{"compound": "wurtzite GaAs", "space_group": "P63mc, hexagonal", "method": "PBE+D3(BJ)", "theoretical energy band gap [eV]": 0.39, "expt.": "GaAs (F-43m): band gap 1.42 eV (300 K, bulk)"}
{"compound": "Co2Ni2Si7Ge", "space_group": "Fmm2, orthorhombic", "method": "PBE", "theoretical energy band gap [eV]": 0.00}